{"formula": "TaWMo2As2P2", "sg": "Pmm2, No. 25", "case": "m/n superlattice, m = 2, n = 2", "xc": "DFT (PBE)", "N(E) within ~0.4 eV of EF [states/eV per atom]": 0.478}
{"formula": "nickel subsulfide", "sg": "R32, No. 155", "xc": "DFT (PBEsol)", "N(E) within ~0.4 eV of EF [states/eV per atom]": 0.454}
{"formula": "Zn2C2Co3Ni3", "sg": "R-3m, No. 166", "case": "m/n superlattice, m = 1, n = 1", "xc": "DFT (PBE)", "N(E) within ~0.4 eV of EF [states/eV per atom]": 0.777}
{"formula": "hafnium niobium tungsten oxide Hf2NbWO8", "sg": "P1, No. 1", "case": "m/n superlattice, m = 1, n = 1", "xc": "DFT (PBE)", "remark": "doubtful", "N(E) within ~0.4 eV of EF [states/eV per atom]": 0.348}
{"formula": "RhPt intermetallic", "sg": "P4/nmm, No. 129", "case": "m/n superlattice, m = 2, n = 2", "xc": "DFT (PBE)", "N(E) within ~0.4 eV of EF [states/eV per atom]": 1.530, "direction-averaged Drude plasma frequency [eV]": 7.276, "in-plane Drude plasma frequency [eV]": 7.610, "Drude plasma energy ħω_p along the c axis [eV]": 6.556, "ρ0λ averaged over transport directions [10⁻¹⁶ Ω m²]": 4.452, "(ρλ)_ab [10⁻¹⁶ Ω m²]": 3.996}
{"formula": "cubic perovskite barium germanate", "xc": "DFT (PBE)", "remark": "doubtful", "N(E) within ~0.4 eV of EF [states/eV per atom]": 0.098}
{"formula": "Mg3Sb2As2P2", "sg": "Cmm2", "case": "1 + 1 superlattice", "xc": "rVV10", "N(E) within ~0.4 eV of EF [states/eV per atom]": 0.254}
{"formula": "hcp gold", "sg": "P6_3/mmc, No. 194", "xc": "DFT (PBE)", "remark": "doubtful", "N(E) within ~0.4 eV of EF [states/eV per atom]": 0.302}